Simulation summary

Ga8P7As [Cm], neutral Ga vacancy (site 3 of 8), 32-atom cell by PBEsol (remark: doubtful: it relaxed to a cell whose proportions differ from the given one's by over 8%) => calculated maximum bandgap in the neighbourhood of the Fermi energy 1.192 eV, calculated energy gap between occupied and unoccupied states 0.000 eV
PbClI [P4/nmm, #129], (100) slab, 14.2 Å thin film by r2SCAN => surface energy 0.07 J m⁻²
AuCaSrN [P21/m, #11] by r2SCAN => lattice parameter a 3.697 Å, b 4.943 Å, c 9.669 Å
MoV2Ti [F-43m, #216], (110) slab, 6.5 Å thin film by LDA => vacuum work function 5.01 eV
TaNiPdAu [F222] by PBEsol => DOS within ~0.4 eV of E_F 0.662 states/eV per atom, Voigt–Reuss–Hill shear modulus 72.53 GPa, Hill-averaged Young's modulus 197.0 GPa, mixing energy relative to TaPd2Au and TaNi2Au in the I4/mmm structure 32.43 meV atom⁻¹, Hill-averaged Poisson ratio 0.358, longitudinal sound speed in the polycrystalline material 4.607 km/s
V2TiBaO8 [P-3m1, #164], (10-10) slab, 9.5 Å thin film by HSE06 => calculated energy gap 4.18 eV
Pb2SnCd3As3Sb3 [Cm, #8] by HSE06 => DOS within ~0.4 eV of E_F 0.076 states/eV per atom, mixing energy relative to CdSnAsSb and CdPbAsSb in the R3m structure -0.678 meV atom⁻¹
Au6Pd [P4/mmm, #123], Hg_Au center (10-fold site), sublattice concentration 1/24 by PBEsol => DOS within ~0.4 eV of E_F 0.304 states/eV per atom
Al2Au2Dy [P4/nmm, #129], (100) slab, 4.3 Å thin film by PBEsol+U => vacuum work function 3.99 eV
CaCdFe2Ge4O12 [C2] by r2SCAN => density ρ 5.128 g/cm3, mean nearest-neighbor separation 1.838 Å, lattice parameter a 10.14 Å, b 9.092 Å, c 5.381 Å, cell angle beta (conventional cell) 102.8 degrees
Pt5NiGeSi2 [I-4m2], (100) surface, 7.8 Å film by HISS (remark: doubtful: it includes the strain energy of another functional's geometry) => surface energy 1.49 J m⁻²
copper(I) nitrate (CuNO3) [R-3c, #167] by LC-ωPBE => calculated maximum bandgap in the neighbourhood of the Fermi energy 6.399 eV, calculated energy gap between occupied and unoccupied states 6.399 eV
Cu2AuLa2 [P4/mbm, #127], Cu_i^{0} center, 30-atom supercell, elemental reference states by PET-OMat-S (machine-learned potential) => formation energy 0.82 eV
CoIrGe2 [Fm-3m, #225], (110) slab, 8.5 Å thin film by r2SCAN => surface energy 0.77 J m⁻²
Cd3Gd [P63/mmc, #194], (0001) slab, 4.9 Å thin film by HSE06 => DOS within ~0.2 eV of E_F 0.483 states/eV per atom, spin polarization near the Fermi level 14.60 %, maximum local spin moment 7.453 Bohr magnetons
NbZrSe4, 2D sheet by GFN1-xTB (tight binding) => calculated energy gap between occupied and unoccupied states 0.000 eV